Task: estimate the LAK on r2SCAN geometries result for a Ga atom (bonded to 4 O; 1.92 Å from the defect) at an O vacancy (charge +2; the missing O was bonded to 1 Ga and 2 Zn; nearest metals Zn at 1.8 Å, Ga at 1.9 Å, Zn at 2.2 Å, Ga at 3.1 Å and Zn at 3.4 Å) in amorphous Ga-Zn mixed oxide with a molar Ga-to-Zn ratio of 1:2 (remark: such values missed their lab check; a learned potential made the glass; includes a lasting rearrangement of the glass).
Answer: ⁷¹Ga quadrupolar coupling constant C_Q -29.7 MHz

Q: What does RPBE//rev-vdW-DF2 give for AlH(CH3)2* → AlH(CH3)* + CH3* on hfac-precovered (2.2 nm⁻²) Al-terminated θ-CuAl2(001) (1.83 nm² cell, hfac: hexafluoroacetylacetonate) (remark: this method puts whole depositions too far uphill; the layer rearranges into a lower form than its reference; the surface itself rearranges; the search may have missed a lower arrangement of the layer)?
A: The ΔE of reaction with adsorbates at infinite separation is -0.48 eV.

Task: estimate the r2SCAN result for the Si_Nb defect in NbB2 in P6/mmm, No. 191.
Answer: Bader charge on Si 1.00 e, magnetic moment on the Si atom 0 Bohr magnetons, defect relaxation volume 0.5 Å3, minimum Si-B distance 2.22 Å and minimum Si-Nb distance 2.80 Å

Task: estimate the r2SCAN+rVV10 with HSE06 band edges result for the Ag_i defect in rhombohedral Bi2Se3 in R-3m, No. 166 (each chemical potential set to the energy per atom of the pure element) (remark: a lower state may be missing; not checked against measurements).
Answer: defect formation energy E^f for a mid-gap Fermi level 0.16 eV and favored charge state for the Fermi level at the gap center 1 e

Q: What does LAK on r2SCAN geometries give for a Ga atom (bonded to 4 O; 3.26 Å from the defect) at an O vacancy holding one H (charge +1; as H on metal; the missing O was bonded to 4 In; nearest metals In at 2.0 Å, In at 2.2 Å, In at 2.2 Å, In at 2.3 Å and Ga at 3.3 Å) in amorphous In-Ga-Zn oxide (In:Ga:Zn = 3:2:1) (remark: such values missed their lab check; a learned potential made the glass)?
A: The ⁷¹Ga quadrupolar coupling constant C_Q is -18.7 MHz.

Task: estimate the r2SCAN on HSE06 geometries result for the (Mg_Al + Mg_Al) complex in α-Al2O3 in R-3c, No. 167 (charge +1, spin 3/2, about C1 symmetry, nucleus: Mg with 6 O at 1.94 to 2.18 Å, part of the defect, 1.99 Å from the atom with the most spin) (remark: the ground state is unsure; the isotropic part lacks core polarization).
Answer: A_iso(²⁵Mg) 1.95 MHz and axial component b of the ²⁵Mg hyperfine tensor (A∥ = A_iso + 2b) -0.23 MHz

Task: estimate the DD-RSH-CAM result for the Ir_Ti defect in rhombohedral TiBaO3 (remark: a charge may not be stable).
Answer: FWHM at 300 K of the luminescence from electron capture by a centre of charge 0 0.69 eV

Q: What does RPBE//r2SCAN+rVV10 give for the ligand transfer Cl* + Htfac → tfac* + HCl (tfac = trifluoroacetylacetonate), which hands tfac to a top Hf atom (originally bonded to 4 O and 3 Cl) on chlorinated monoclinic HfO2(-111), with 9.2 Cl per nm² (1.31 nm² cell) (remark: r2SCAN+rVV10 missed its lab check on barriers; a far lower form of the product probably exists; a higher saddle may lie on the way; a lower path may exist; includes the strain of a crowded layer)?
A: The Ea,rev (from the adsorbed products) is 0.66 eV.

Q: What does G0W0@ωB97X-D3(BJ)//ωB97X-D3(BJ) give for gaseous Cu(hfac)(vtms) (name: (hexafluoroacetylacetonato)(vinyltrimethylsilane)copper) (remark: not checked against measurements)?
A: The IE of occupied level 7, numbered from the top with degenerate levels merged is 11.1 eV, the IE of occupied level 8, numbered from the top with degenerate levels merged is 11.2 eV, the IE of occupied level 9, numbered from the top with degenerate levels merged is 11.5 eV, the IE of occupied level 10, numbered from the top with degenerate levels merged is 11.7 eV, the IE of occupied level 11, numbered from the top with degenerate levels merged is 12.5 eV and the IE of occupied level 12, numbered from the top with degenerate levels merged is 13.9 eV.

Task: estimate the rev-vdW-DF2 on r2SCAN+rVV10 geometries result for 1T-TiS2 monolayer, free-standing, with adjacent upper-face and lower-face S vacancies at minimum separation and one Sr atom (remark: not checked against measurements; the empty opening is metastable).
Answer: out-of-plane migration barrier through the layer from the landing site 1.75 eV

Q: What does DD-PBE0 on HSE06 geometries give for B on Si's site next to interstitial F in zinc-blende SiGe in F-43m (an ordered alloy, charge -1, spin 1/2, about C3v symmetry, nucleus: Si with 4 Ge at 2.40 to 2.41 Å, 5.97 Å from the atom with the most spin, mean of 6 alike) (remark: this charge is never the stable one; probably depends on the cell's size; the isotropic part lacks core polarization)?
A: The ²⁹Si isotropic hyperfine coupling constant is -11.6 MHz and the anisotropic part b of the silicon-29 hyperfine interaction (where A∥ = a + 2b) is -0.50 MHz.

Task: estimate the r2SCAN result for a free-standing (0001) nanofilm (thickness 1.93 nm) of IrAl3 in P6_3/mmc, No. 194 (thickness 15 atomic layers, aluminum outermost on each face, cut 1.32 Å above the subsurface Al/Ir layer, 300 K, current flow in the [11-20] direction, resolved by atomic-sphere projection) (remark: magnetic here, unlike the bulk, perhaps spuriously).
Answer: fraction of the ballistic conductance carried by layer 7 from the top (Al) 0.8 % and layer-resolved ballistic conductance fraction (layer 8 from the top, mixed Al–Ir plane) 12.0 %

Q: What does r2SCAN+rVV10//rev-vdW-DF2 give for the reaction Cu(P(CH3)3)(acac)(g) + [AlI3]2(g) + 2 H2(g) → CuAl(s) + Al(acac)I2(g) + P(CH3)3(g) + 4 HI(g) (acac: acetylacetonate) (remark: this method missed its lab check, putting depositions too far uphill)?
A: The electronic contribution to the reaction energy is 1.80 eV, the Gibbs free energy of reaction at 200 °C and 1 bar partial pressure of each gas is 0.32 eV, the Gibbs free energy of reaction at 300 °C and 1 bar partial pressure of each gas is 0.05 eV and the Gibbs free energy of reaction at 400 °C and 1 bar partial pressure of each gas is -0.21 eV.

Q: What does r2SCAN+rVV10 give for wurtzite-type AlN with magnesium substituted on 16.7% and titanium on 16.7% of the cation sites ((0001) film, 0% biaxial strain, one Al32Mg8Ti8N48 SQS, lowest-barrier unconstrained switching path found, 48 f.u.)?
A: The volume per cation at the transition state is 22.08 Å3, the c/a at the transition state is 1.577 and the calculated bandgap (at the transition state) is 1.9 eV.

Q: What does harmonic transition-state theory on optB88-vdW//rev-vdW-DF2 give for the reaction Mo(CH2CHCH2)Cp(CO)2* → Mo(CH2CHCH2)Cp(CO)* + CO* on Mo(321) precovered with 6.6 CO per nm² (slab cell with a surface area of 1.67 nm²) (remark: the same calculation in rev-vdW-DF2 missed its lab check on clean surfaces' barriers; the saddle has no imaginary mode on a rigid slab; any barrier to entering the layer is left out; the saddle is mainly another motion than the bond's breaking; may be too fast, as any rise to the separated fragments isn't counted)?
A: The log10 of the reactive sticking coefficient at 300 °C, neglecting site blocking by the layer is 0.0.

Task: estimate the harmonic transition-state theory on r2SCAN+rVV10//rev-vdW-DF2 result for the bond-breaking step (CH3)3CNH2* → CH3C(CH2)(CH3)NH2* + H* on chlorine-precovered rhodium (111), 6.0 Cl nm⁻² (slab cell with a surface area of 1.01 nm²) (remark: the same calculation in rev-vdW-DF2 missed its lab check on clean surfaces' barriers; the barrier may be too high, as the path starts above the reactants' lowest state; any barrier to entering the layer is left out; the slab's lower magnetic state isn't used; may be too fast, as any rise to the separated fragments isn't counted).
Answer: log10 of the reactive sticking coefficient at 300 °C, neglecting site blocking by the layer -0.1